First-principles data

Q: What does HSE06 give for ordered Mg0.5Cd0.5Te in #115?
A: The calculated Eg (direct) is 2.31 eV and the calculated band gap with SOC is 2.02 eV.

Q: What does HSE06 give for ordered Ga0.5Al0.5Sb in #122?
A: The calculated Eg (direct) is 1.57 eV and the calculated band gap with SOC is 1.19 eV.

Task: estimate the HSE06 result for Mn2Ti3Sn(PO4)6 in R3.
Answer: calculated Eg (direct) 1.62 eV, D_calc 3.44 g/cm3 and energy above the lowest-energy combination of other phases 21 meV per atom

Task: estimate the HSE06 result for pyrochlore Mn2In2O7.
Answer: calculated Eg (direct) 3.13 eV

Q: What does HSE06 give for Ca1 Ge1 O5 Zr1 in #2?
A: The calculated Eg (direct) is 5.64 eV.

Task: estimate the HSE06 result for I4 S1 Sb4 Se3 in #6.
Answer: calculated Eg (direct) 2.05 eV

Q: What does HSE06 give for Ba1 F12 P2 in #115?
A: The calculated Eg (direct) is 10.10 eV.

Q: What does HSE06 give for SrV4O9 in P4/n?
A: The calculated Eg (direct) is 3.99 eV.

Task: estimate the HSE06 result for Ti2VO4 in Fdd2.
Answer: calculated Eg (direct) 1.51 eV, D_calc 4.77 g/cm3 and energy above the lowest-energy combination of other phases 29 meV per atom

Task: estimate the r²SCANh result for As1 Be1 Na1 O4 in #82.
Answer: calculated Eg (direct) 6.57 eV, D_calc 3.39 g/cm3 and energy above the lowest-energy combination of other phases -67 meV per atom

Q: What does HSE06 give for In1 S3 Si1 in #1?
A: The calculated Eg (direct) is 3.62 eV and the calculated band gap with SOC is 3.54 eV.

Q: What does HSEsol give for ordered Ga0.25Al0.75Sb in #215?
A: The calculated Eg (direct) is 1.29 eV, the calculated band gap with SOC is 0.86 eV, the D_calc is 4.63 g/cm3 and the energy above the lowest-energy combination of other phases is 3 meV per atom.